In5Y4Ca (#123) by r²SCAN -> real part of the relative permittivity at 633 nm -3.9, imaginary part of the dielectric constant at a wavelength of 633 nm 24
Sn2PdCa2 (#127) by r²SCAN -> real part of the relative permittivity at 633 nm -1.3, imaginary part of the dielectric constant at a wavelength of 633 nm 18